Calculated properties

We ran HSE06 hybrid DFT on the (0001) surface of yttrium fluoride YF3 in P-3c1, trigonal (6.9 Å slab) and found that its mean nearest-neighbour distance is 2.277 Å, its extent of the slab's atomic coordinates along the surface normal is 5.771 Å and its minimum distance between any two atoms is 2.229 Å. When the (010) surface of Ca2Zn3Al intermetallic in Cm, monoclinic (6.7 Å slab) is calculated with r2SCAN meta-GGA, the mean nearest-neighbour distance is 2.759 Å, the extent of the slab's atomic coordinates along the surface normal is 4.791 Å and the minimum distance between any two atoms is 2.582 Å. When the (001) surface of WIr3 in Pmmn (9.6 Å film) is calculated with r2SCAN meta-GGA, the mean nearest-neighbour distance is 2.660 Å, the extent of the slab's atomic coordinates along the surface normal is 7.757 Å and the minimum distance between any two atoms is 2.637 Å. When the (100) surface of Pt2GeSi2 in P2_1/m, monoclinic (11.9 Å slab) is calculated with r2SCAN meta-GGA, the mean nearest-neighbour distance is 2.379 Å, the extent of the slab's atomic coordinates along the surface normal is 11.02 Å and the minimum distance between any two atoms is 2.273 Å. When the (110) surface of Co3GaAl2 intermetallic in P4/mmm, tetragonal (4.0 Å slab) is calculated with DFT (PBEsol), the mean nearest-neighbour distance is 2.458 Å, the extent of the slab's atomic coordinates along the surface normal is 2.621 Å and the minimum distance between any two atoms is 2.454 Å. We ran r2SCAN meta-GGA on the (010) surface of SnSi8C in Cm, monoclinic (5.6 Å slab) and found that its mean nearest-neighbour distance is 2.168 Å, its extent of the slab's atomic coordinates along the surface normal is 4.714 Å and its minimum distance between any two atoms is 1.830 Å. When the (11-20) surface of SrTiSn3 in P63/mmc (6.9 Å film) is calculated with r2SCAN meta-GGA, the mean nearest-neighbour distance is 2.922 Å, the extent of the slab's atomic coordinates along the surface normal is 6.621 Å and the minimum distance between any two atoms is 2.743 Å. We ran r2SCAN meta-GGA on the (010) surface of PdCu5Zn6 in Cmmm (11.4 Å film) and found that its mean nearest-neighbour distance is 2.544 Å, its extent of the slab's atomic coordinates along the surface normal is 9.721 Å and its minimum distance between any two atoms is 2.497 Å.